r2SCAN+rVV10 gives an In atom (in C2H6In; bonded to 2 C, and to 2 O of the surface) of the adsorbed product of the step O-H* + InMe3 → O-InMe2* + CH4 on GaAs(110), with one OH on each top Ga and one H on each top As (coverage 0.74 per nm²) (remark: the surface is metastable, as it has a lower form; the product may have lower forms) an indium–carbon bond length of 2.16 Å, a shortest In–O bond length to the surface of 2.08 Å, a maximum In–O bond distance to the substrate of 2.32 Å and a height h above the top non-H atom of the adsorbate-free slab of 1.4 Å.